Within HSE06, silicon replacing boron in cubic BN (charge 0, spin 1/2, about C3v symmetry, nucleus: B with 4 N at 1.55 to 1.57 Å, 2.58 Å from the atom with the most spin, mean of 3 alike) (remark: this charge is never the stable one; the cell is far too small for this state) is found to have a ¹¹B quadrupolar coupling constant CQ of 0.51 MHz, an asymmetry of the EFG tensor of 0.71, an atomic spin population (Voronoi partitioning) of 0.015 electrons and a p-projected spin magnetization within the atom's PAW sphere of 0.003 electrons.